- ordered Cd₀.₅Zn₀.₅Cl₂ [C2/m, No. 12]: PET-OMAD-S+D3(BJ) (machine-learned potential) isotropic shear modulus μ (Hill approximation) 13.78 GPa, aggregate Young's modulus Y (VRH) 35.56 GPa